DFT results

Calculations on BCl2 adsorbed on hydroxylated α-Al2O3(0001), with 15.3 bridging OH per nm² (coverage 0.73 per nm², intact) with ωB97M-V//r2SCAN+rVV10 (remark: not checked against measurements) yield an energy of adsorption, negative when adsorption is favorable of -1.68 eV.
Calculations on a nearest-neighbor Pt_Si–C_i pair in diamond cubic Si (Fd-3m, #227) (charge -1, spin 1/2, about Cs symmetry, nucleus: Si with 1 C at 1.87 Å, 3 Si at 2.30 to 2.51 Å and 1 Pt at 2.40 Å, 1.87 Å from the atom with the most spin, mean of 2 alike) with DD-PBE0 on HSE06 geometries (remark: the isotropic part lacks core polarization) yield an isotropic part of the ²⁹Si hyperfine tensor of 21.9 MHz and an axial component b of the ²⁹Si hyperfine tensor (A∥ = a + 2b) of -0.49 MHz.
With r2SCAN+rVV10, we obtain for (2,4-dimethylpentadienyl)(ethylcyclopentadienyl)ruthenium adsorbed on W(110), with half a layer of O in threefold hollows (2×1) (coverage 0.88 per nm², intact) a shortest H(adsorbate)-W(surface) bond length of 2.32 Å, a largest Ru-C bond length change upon adsorption of 0.074 Å, a largest C-H bond length change upon adsorption of 0.019 Å and a largest-magnitude change in C-C bond length on adsorption (signed) of -0.012 Å.
Calculations on gaseous RuCl3(OH)⁺ (doublet, cation of: trichloro(hydroxo)ruthenium) with ωB97X-D3(BJ) yield a maximum Hirshfeld spin population ρs(Cl) of 0.15 and a Hirshfeld ρs(OH ligand) of 0.06.
Calculations on (diisopropylamino)silane adsorbed on a full inhibitor layer of butanethiol (bound by BuSH → C4H9S* + ½ H2; 5.9 per nm²), less one molecule per cell, on clean Mo(110) surface (1.54 nm² periodic slab model) with r2SCAN+rVV10 yield a nearest-neighbor distance from the molecule's Si to inhibitor H of 2.94 Å, a height of the precursor Si atom above the topmost heavy atom of the undisturbed layer of 3.1 Å and a q_Bader of the adsorbed molecule of 0.01 e.
Calculations on the reaction Y-O + H2O → Y-OH + H-O of one molecule with one Y-O bond in amorphous Y2Si2O7 (at one 2.26 Å bond picked for a low product, with the attacked Y bonded to 8 O, and the leaving O to 1 Si and 2 Y at angles of 98° and 141° to the bond, at the transition state) with r2SCAN+rVV10 (remark: a learned potential made the glass; other bonds change too; the attacked bond doesn't fully break; a higher saddle may lie on the way) yield a Bader charge on the attacked Y atom of 2.32 e, a Bader effective charge of the departing O atom of -1.52 e, a QTAIM charge of the molecule's O atom of -1.33 e and a Bader charge of the transferred hydrogen of 0.63 e.
With TASK, we obtain for a regular As-As bond near the interface of Al2O3 on As-terminated In0.5Ga0.5As(001) (1.2 Å into the In0.5Ga0.5As from interface 2, the lower As-terminated (001) face of In0.5Ga0.5As against Al2O3, at a site bonded to 1 Al + 1 As + 1 Ga + 1 In) (remark: one site in one model; shallow levels aren't counted; a lower state of another sort isn't counted) a stable charge state across the In0.5Ga0.5As band gap of 0.00 e.
With r2SCAN+rVV10 on rev-vdW-DF2 geometries, we obtain for an ordered monolayer of the sulfonic acid C12H26O3S (R-SO3H → RSO3* + ½ H2, R = dodecyl) on bare Cu(100) (5.26 molecules per nm², 2 per cell) (remark: this kind of calculation missed its lab check; such changes were mostly too negative) a work function shift ΔΦ on coating of -1.52 eV.
Calculations on the reaction Mg* + THF(g) → Mg(THF)* at a top Mg atom (originally bonded to 5 Cl) on MgCl2(10-14) (in-plane supercell area: 1.56 nm2) with ωB97M-V//r2SCAN+rVV10 (remark: not checked against measurements) yield a reaction energy of ligand uptake of -1.23 eV.
Calculations on an In atom (with a share of the trapped electrons; neighbours O at 2.20, 2.20, 2.22 and 2.40 Å; nearest metal Ga at 2.91 Å; 1.76 Å from the defect) at an O vacancy (charge 0; the missing O was bonded to 1 In and 3 Ga; nearest metals In at 1.8 Å, Ga at 1.9 Å, Ga at 2.3 Å, Ga at 2.3 Å and Ga at 3.2 Å) in a-In-Ga-O (cation ratio In:Ga = 1:2) with r2SCAN ΔSCF (remark: not checked against measurements; a learned potential made the glass) yield a core-electron binding energy shift ΔCEBE of In 3d from the In mean in the defect-free film of -0.22 eV.
Calculations on an O atom (of a hydroxyl; neighbours Zn at 1.97 Å (which has 4 O), Zn at 1.99 Å (5 O), Zn at 2.02 Å (3 O); H at 1.014 Å; 1.01 Å from the defect) at interstitial H (charge -1; as a hydroxyl; nearest metals Zn at 2.2 Å, Zn at 2.3 Å, Zn at 2.4 Å, Zn at 2.6 Å and In at 2.8 Å) in a-In-Zn-O (cation ratio In:Zn = 1:3) with r2SCAN (remark: not checked against measurements; a learned potential made the glass; it may ionize in a larger cell; metals trap two of the electrons, and in HSE06 such forms are almost never as stable as charge +1; without the cell's charged background, about 0.2 eV higher per unit of positive charge; with the core hole its sign may differ) yield an initial-state O 1s core-level binding energy shift relative to the O average in the defect-free film of 0.21 eV and an O 1s binding energy shift in the initial-state approximation, relative to the same atom without the defect of 0.20 eV.
Calculations on h-BN-like AlN with 16.7% In substitution on the cation sublattice, layers constrained to be planar (epitaxially strained to the (0001) plane of the wurtzite phase at +3% biaxial strain, single Al40In8N48 SQS) with r2SCAN+rVV10 (remark: not checked against measurements) yield a lattice parameter a of 3.267 Å and a c-axis lattice constant of 4.464 Å.
With transition-state theory with Eckart tunneling on r2SCAN-D4//ωB97X-D3(BJ), we obtain for the gas-phase oxidative addition Pt(CH3)2(cod) + Si2H6 → Pt(SiH3)2(CH3)2(cod) (cod: 1,5-cyclooctadiene) (remark: the same calculation in ωB97M-V missed its lab check on rates; may be far slower at low pressure) a common logarithm of the high-pressure limiting rate coefficient in cm³ molecule⁻¹ s⁻¹ at 100 °C of -26.8, a common logarithm of the high-pressure limiting rate coefficient in cm³ molecule⁻¹ s⁻¹ at 200 °C of -24.5, a common logarithm of the high-pressure limiting rate coefficient in cm³ molecule⁻¹ s⁻¹ at 300 °C of -22.9 and a common logarithm of the high-pressure limiting rate coefficient in cm³ molecule⁻¹ s⁻¹ at 400 °C of -21.8.
With B2GP-PLYP-D3(BJ)//ωB97X-D3(BJ), we obtain for the negative-ion formation pathway Cd(OH) + e⁻ → OH⁻ + Cd in the gas phase (remark: not checked against measurements) a 0 K thermochemical threshold energy of -0.42 eV.
Calculations on CGeTi2 MAX phase (P63/mmc, #194) (crystal structure from r2SCAN) with r2SCAN + spin-orbit coupling yield a ρ₀λ product along a (constant mean free path approximation) of 11.4 ×10⁻¹⁶ Ω m², a ρ₀λ product along c (constant mean free path approximation) of 16.4 ×10⁻¹⁶ Ω m² and a ρλ product (constant mean free path, from the direction-averaged conductivity) of 12.7 ×10⁻¹⁶ Ω m².
Calculations on the gas-phase dissociative ionization e⁻ + Rh(acac)2 → Rh(acac) + acac⁺ (rearranged) + 2 e⁻ (acac: acetylacetonato) with PBE0-D3(BJ)//ωB97X-D3(BJ) (remark: not checked against measurements; a ground state's spin is unsure) yield a 0 K thermochemical threshold energy of 12.40 eV.
With binary-encounter-Bethe (BEB) theory on Hartree-Fock orbitals with an ωB97M-V threshold, we obtain for gaseous TiBr3 (name: titanium tribromide) (remark: not checked against measurements; its ionization threshold is unsure; Hartree-Fock's electronic state may differ from DFT's) a σ_ion (total, electron impact, 70 eV) of 14.5 Å², a σ_ion (total, electron impact, 100 eV) of 13.7 Å², a σ_ion (total, electron impact, 200 eV) of 10.4 Å², a σ_ion (total, electron impact, 500 eV) of 5.93 Å² and a σ_ion (total, electron impact, 1000 eV) of 3.56 Å².
Calculations on a parallel-aligned GaSe homobilayer with AbbA-BccB stacking order (stacking listed bottom to top, anions in uppercase, under an out-of-plane electric field D/ε0, positive pointing up, fixed atomic positions, step = top minus bottom vacuum potential, excluding the drop of the applied field itself) with LDA (remark: not checked against measurements) yield a potential step at an applied field of 2 V/nm of 2670.2 mV.
With RPBE on rescaled r2SCAN geometries, we obtain for a free-standing 0.56 nm diameter [001] nanowire of TiSi2 (Fddd) (with a the shortest axis and c the longest, 15 atoms per repeat, as Ti5Si10) (remark: not checked against measurements; partly reconstructed from the ideal cut) an excess energy with respect to bulk at 0 K of 0.936 eV per atom and an energy relative to bulk, normalised to the nominal surface area (T = 0 K) of 1.47 J m⁻².
With r2SCAN+rVV10, we obtain for the reaction Si-O + H2O → Si-OH + H-O of one molecule with one Si-O bond in amorphous SiOₓ with x = 1.75 (modelled as Si40O70) (lowest found in a search over such bonds) (remark: barely checked against measurements; the glass is a bond-switching model; probably about 0.2 eV too low, to judge by coupled cluster on molecules) an energy of the activated complex relative to the free gas and the bare glass of 0.31 eV.
With LAK on r2SCAN geometries, we obtain for an O atom (bonded to 1 Ga and 2 Zn at 1.85 to 1.98 Å) in a-Ga-Zn-O (cation ratio Ga:Zn = 1:2) (non-defective cell, melt-quench realization 2) (remark: such values missed their lab check; a learned potential made the glass) a ¹⁷O C_Q of 4.48 MHz.
Calculations on an In atom (neighbours O at 2.06, 2.08, 2.08, 2.19 and 2.52 Å; nearest metal In at 3.01 Å; 2.3 Å from the defect) at an O vacancy (charge +2; the missing O was bonded to 1 In and 3 Zn; nearest metals Zn at 2.2 Å, In at 2.3 Å, Zn at 2.5 Å, Zn at 2.5 Å and Zn at 3.4 Å) in amorphous indium gallium zinc oxide with an atomic ratio of In:Ga:Zn = 3:1:2 with HSE06 on r2SCAN geometries (remark: such values missed their lab check, which had only other elements; a learned potential made the glass) yield a ¹¹⁵In nuclear quadrupole coupling constant (C_Q) of 384 MHz and a quadrupolar asymmetry parameter ηQ of 0.71.
Calculations on the reaction Hf* + Cl* + HI(g) → HfI* + HCl(g) at a top Hf atom (originally bonded to 4 O and 3 Cl) on chlorinated monoclinic HfO2(-111), with 9.2 Cl per nm² (1.31 nm² cell) with ωB97M-V//r2SCAN+rVV10 (remark: not checked against measurements; includes the strain of a crowded layer; may include a rearrangement of the surface) yield a reaction energy of ligand uptake of 0.18 eV.
With RPA+rSE@PBEsol//r2SCAN+rVV10, we obtain for SiMe3(NMe2) adsorbed on a free monolayer of MoS2 (molecularly adsorbed at 0.72 per nm²) (remark: not checked against measurements) an energy of adsorption, negative when adsorption is favorable of -0.56 eV.